[optB88-vdW//rev-vdW-DF2] the reaction H2O* + Br* → HBr* + OH* on Mo(111) (remark: not checked against measurements): reaction energy (each species adsorbed separately) = 1.39 eV
[HSE06] m-HfO2, N(i) defect, spin-polarized, total moment 0 μB at charge state +1 and 1 μB at charge state 0, not the lowest-energy structure but a metastable one at charge state +1 (remark: a lower electronic state was found; from an extrapolated curve; such values missed their lab check): relaxation energy (charge 0, from the geometry of charge +1) = 4.89 eV
[rev-vdW-DF2] reaction Hacac* → acac* + H* on Si-terminated IrSi(011) (axes b < a < c), Hacac: acetylacetone (enol), acac: acetylacetonate: O-H distance in the transition state (breaking bond) = 1.26 Å, magnitude of the transition state's imaginary frequency (rigid slab) = 813 cm-1, net Bader charge on the adsorbate in the transition state = -1.10 e, zero-point correction to the forward barrier = -0.17 eV
[r²SCAN+rVV10//rev-vdW-DF2] Ta(CH3O)(NH3) adsorbed on (10-11)-oriented ε-TaN terminated by nitrogen atoms (remark: the same calculation in rev-vdW-DF2 missed its lab check): formation energy (against Ta(s), CH4(g), H2O(g), NH3(g) and H2(g)) = -1.36 eV
[LDA] layered hexagonal (held flat) AlN with Ti on 4.17% of the cation sites and C on 4.17% of the anion sites, stress-free, one quasi-random Al46Ti2C2N46 cell (remark: not checked against measurements): lattice constant a = 3.288 Å, lattice constant c = 4.121 Å
[ωB97M-V//r²SCAN+rVV10] hydroxylated (-111) surface of monoclinic ZrO2, with 4.5 bridging OH groups per nm², inhibitor layer of ethanol (bound by EtOH + OH* → C2H5O* + H2O), supercell area of 1.33 nm² (remark: r2SCAN+rVV10 missed its lab check on layers' densities and losses): reaction energy per added molecule (from 0 to 0.8 per nm²) = -0.22 eV, reaction energy per added molecule (from 0.8 to 1.5 per nm²) = -0.23 eV, reaction energy per added molecule (from 1.5 to 2.3 per nm²) = -0.17 eV, reaction energy per added molecule (from 2.3 to 3 per nm²) = -0.27 eV, reaction energy per added molecule (from 3 to 3.8 per nm²) = -0.18 eV, reaction energy per added molecule (from 3.8 to 4.5 per nm²) = -0.23 eV
[rev-vdW-DF2] CH3C(O)N on Ni(111) (remark: this method missed its lab check): formation energy (against CH4(g), NH3(g), H2O(g) and H2(g)) = 1.94 eV
[HISS] N on O's site in amorphous InGaZnO4, at an O site originally bonded to Ga at 1.91 Å, In at 2.14 Å, In at 2.26 Å, In at 2.33 Å (remark: a learned potential made the glass; not checked against measurements, and a related check on crystals missed; a single hole may be bound too weakly; one site in one model): effective correlation energy U = 0.66 eV
[r²SCAN on r²SCAN+rVV10 geometries] Al2O3 (amorphous, 7.2 surface OH per nm²), intact adsorbed NMe3, θ = 0.90 nm⁻² (remark: one small patch, and a learned potential made the glass; the surface is metastable, as it has a lower form): shift of the vacuum level by the adsorbate (relative to the adsorbate-free surface) = -0.55 eV
[scalar-relativistic CCSD(T)] silicon–manganese neutral-atom pair in isolation, vs. Ecm, classical scattering on the repulsive part of V(r), lowest state found (remark: not checked against measurements; less sure, as one determinant describes the pair poorly): momentum-transfer cross section (at 100 eV) = 2.98 Å², momentum-transfer cross section (at 300 eV) = 1.78 Å², momentum-transfer cross section (at 1000 eV) = 0.834 Å², momentum-transfer cross section (at 3000 eV) = 0.377 Å²
[ωB97M-V//ωB97X-D3(BJ)] gas-phase cleavage of Bi(OH)2⁺ into Bi(OH) and OH with charge retention on OH (remark: not checked against measurements): dissociation energy at 0 K = 8.17 eV
[r²SCAN+rVV10] tetragonal P4mm BaTiO3(001) slab between two TiC(001) contacts held at the same potential, 16 cation planes thick, ending in TiO2 below and BaO above, rock-salt TiC strained to fit the film, abrupt single-domain model, polarized toward the top interface, at the interface that the polarization points toward (remark: not checked against measurements; the electrode is strained by up to 8.2%): areal density of contacts from the film's Ba to the electrode's Ti = 31.8 per nm², shortest length of contacts from the film's Ba to the electrode's Ti = 3.16 Å, mean length of contacts from the film's Ba to the electrode's Ti = 3.92 Å, areal density of contacts from the film's Ba to the electrode's C = 12.7 per nm², shortest length of contacts from the film's Ba to the electrode's C = 3.47 Å, mean length of contacts from the film's Ba to the electrode's C = 3.47 Å
[HSE06 (partly with r²SCAN force constants) + T-matrix and Boltzmann transport] beta-Si3N4, Fe(Si) defect, isotropic average, defect density 1e20 cm-3, -1 charge state, 5 unpaired spins, electron-phonon scattering not included (remark: the same calculation in r2SCAN missed its lab check on dopants that give free carriers; the defect's scattering is probably a little low; leaves out scattering by the defect's spin or reorientation; this method makes the pure crystal's conductivity far too high; a defect's relative effect may be much too large): reduction of the lattice thermal conductivity at 300 K = 54 %
[r²SCAN + Boltzmann transport with a constant mean free path] D019 Al3Y (P63/mmc), r2SCAN structure (remark: this method missed its lab check; so anisotropic that a polycrystal's value can lie far from the mean): ordinary weak-field Hall coefficient at 295 K (negative if electron-like) (field along a) = 2.54 ×10⁻¹⁰ m³/C, ordinary weak-field Hall coefficient at 295 K (negative if electron-like) (field along c) = 0.021 ×10⁻¹⁰ m³/C, ordinary weak-field Hall coefficient at 295 K (negative if electron-like) (averaged over directions) = 1.70 ×10⁻¹⁰ m³/C
[r²SCAN-D4//ωB97X-D3(BJ)] the gas-phase dissociation RhBr4 → RhBr3 + Br (remark: not checked against measurements; a ground state's spin is unsure): bond dissociation energy at 0 K = 2.13 eV
[scalar-relativistic LDA] lutetium–osmium neutral-atom pair in isolation, b = 0 trajectory on the lowest electronic state found, as a function of relative translational energy (remark: not checked against measurements; lacks spin-orbit coupling, which matters here): distance of closest approach (at 1 eV) = 1.690 Å, distance of closest approach (at 3 eV) = 1.644 Å, distance of closest approach (at 10 eV) = 1.538 Å, distance of closest approach (at 30 eV) = 1.388 Å, distance of closest approach (at 100 eV) = 1.177 Å
[r²SCAN] intrinsic (111) stacking fault in compositionally disordered zinc-blende Ga0.667In0.333As, unsegregated (remark: this method missed its lab check): fault energy = 40.2 mJ/m²
[ωB97X-D3(BJ)] gaseous TiHCl3⁻, doublet, anion of: trichlorohydridotitanium: zero-point energy = 0.242 eV, lowest harmonic wavenumber = 35 cm-1, highest harmonic wavenumber = 1642 cm-1
[transition-state theory on r²SCAN+rVV10] a-SiCN:H (39 at.% H, Si36N22C28H54), one NO molecule, at the limiting aperture of a single model cell, centered 2.06 Å from the closest atom of the undeformed glass, with a nearest contact of 2.21 Å from diffusant N to network H (remark: not checked against measurements; the glass is a bond-switching model; the search can miss sites where the gas takes an electron or reacts; the barrier is only a lower bound for its path; the top is approximate, as no saddle converged; uncertain by an order of magnitude or more; a real film may be far more permeable): log10 of the permeability in mol/(m s Pa) (that cell's, dilute gas, 25 °C) = -14.4, log10 of the permeability in mol/(m s Pa) (that cell's, dilute gas, 200 °C) = -14.5, log10 of the permeability in mol/(m s Pa) (that cell's, dilute gas, 400 °C) = -14.5
[a collision-limit estimate on CCSD(T)//PBE0-D3(BJ) with Lindemann falloff] gas-phase reaction IrF3 → IrF2 + F (remark: not checked against measurements; the program warned about an electronic state): log10 of an upper bound on the rate constant in s⁻¹ (300 °C, in 100 Pa of N2) = -13.7
[PBE0-D3(BJ)] gaseous Cu(nacnac)(N2), nacnac: N,N'-dimethyl-2,4-pentanediiminato: shortest Cu-N distance (centre to ligand) = 1.807 Å, longest Cu-N distance (centre to ligand) = 1.909 Å, intrinsic atomic orbital charge on the central Cu = 0.80 e, Bader charge on the central Cu = 0.73 e
[PBE0-D3(BJ)] gas-phase reaction Te(OEt)2 → TeH(OEt) + MeCHO (remark: not checked against measurements): activation enthalpy at 298 K (one step) = 171.7 kJ/mol, activation entropy at 298 K and 1 bar (one step) = 2 J/(mol K)
[RPBE] Al3Ni2 (P-3m1), off-center O on the Ni site (remark: not checked against measurements): formation energy relative to that of O's most stable site (extreme Ni-rich limit, where a native defect costs no energy) = 0.00 eV, formation energy relative to that of O's most stable site (extreme Al-rich limit, where a native defect costs no energy) = 0.00 eV, formation energy relative to that of O's most stable site (chemical potentials midway between their two extremes) = 0.00 eV
[DD-PBE0 on HSE06 geometries] wurtzite GaN (P63mc), Cr(Ga) defect, charge +1, spin 1, about C3v symmetry, nucleus: N with 4 Ga at 1.94 to 1.95 Å, 3.75 Å from the atom with the most spin, mean of 6 alike: isotropic ¹⁴N hyperfine coupling a = 0.48 MHz, axial ¹⁴N hyperfine coupling b (A∥ = a + 2b) = 0.12 MHz, quadrupole coupling eQVzz/h of ¹⁴N = -0.10 MHz, net spin on the atom (in its Voronoi cell) = 0.002 electrons